tetragonal K2SeS4 in P41212
functional: hybrid DFT (HSE06)
computed energy band gap: 2.3 eV